Task: estimate the r2SCAN result for zinc-blende ZnS (F$\bar{4}$3m).
Answer: formation energy per atom -0.98 eV atom⁻¹
Experiment gives ZnS (F-43m) a formation enthalpy of -205.98 kJ/mol, or -1.0674 eV/atom (sphalerite, 298.15 K).

Q: What does r2SCAN give for LiCu2GaS4 (I-4)?
A: The computed bandgap is 0.00 eV.

Q: What does HSEsol give for orthorhombic ordered CuBSe$_{1.5}$S$_{0.5}$ (Pmn2$_{1}$)?
A: The cell volume per atom is 15.9 Å³/atom.

Q: What does r2SCAN+rVV10 give for triclinic PdSi$_{4}$O$_{9}$N$_{2}$ (P$\bar{1}$)?
A: The cell volume per atom is 13.8 Å³/atom.

Task: estimate the Boltzmann equation in PET-MAD, on a structure that the potential relaxed and DFT didn't result for orthorhombic TlAuS (Pmma) (temperature: 300).
Answer: average κ$_{L}$ at 300 K (MLIP, BTE) 0.55 W/m-K, lattice thermal conductivity (LTC) along the highest-LTC direction, MLFF-based BTE, 300 K 0.80 W/m-K, min. principal κ$_{L}$ (300 K, BTE, MLIP) 0.38 W/m-K, highest-to-lowest directional ratio of lattice thermal conductivity κ$_{l}$ at 300 K obtained by solving the BTE with a machine learning potential (MLP) 2.12, isotropic average of κ$_{l}$ at 300 K in the absence of isotopic disorder (MLFF-based Boltzmann transport calculation) 0.55 W/m-K and mean relative phonon linewidth at 300 K (BTE, machine-learning potential) 7.97 %

Task: estimate the HSE06 with independent particles result for monoclinic LuBi$_{3}$O$_{6}$ (P2$_{1}$/c) (wavelength: 193).
Answer: HSE06 absorption coefficient at 193 nm 89.22 per μm, electronic dielectric constant ε$_{∞}$ (HSE06, IPA) 5.36 and Abbe value based on the HSE06 electronic structure 18.2

Q: What does r2SCAN give for the (021) surface plane of orthorhombic BiGaO$_{4}$ (Cmmm)?
A: The WF is 6.41 eV.

Q: What does r2SCAN give for hexagonal Mn$_{2}$P?
A: The formation energy per atom is -0.54 eV atom⁻¹.

Q: What does r2SCAN+rVV10 give for the (111) surface plane of orthorhombic Ti$_{3}$Ru$_{3}$AsP$_{2}$ (Pnma)?
A: The surface formation energy is 2.31 J/m2.

Task: estimate the r2SCAN+D4 result for rhombohedral Bi$_{2}$Po$_{5}$ (R$\bar{3}$m).
Answer: formation energy per atom -0.05 eV atom⁻¹

Q: What does r2SCAN give for monoclinic CaLa$_{5}$ (C2/m)?
A: The mass per unit volume is 5.38 g/cm³, the cohesive energy E$_{c}$ is 3.58 eV atom⁻¹ and the density of states at the Fermi energy is 1.317 per eV per atom.

Q: What does HSE06 give for orthorhombic PbSn$_{2}$PoTe$_{2}$ (Pnma)?
A: The electron complexity factor (HSE06) is 5.6, the HSE06 conduction-band effective mass in the light-mass direction is 0.08 m_0, the largest principal electron effective mass (HSE06) is 1.06 m_0, the smallest HSE06 direct gap between the first and second conduction bands near the band edge is 0.08 eV, the assured Fermi surface complexity factor for electrons from HSE06 is 5.6 and the assured conduction-band density of states effective mass at the HSE06 level is 0.63 m_0.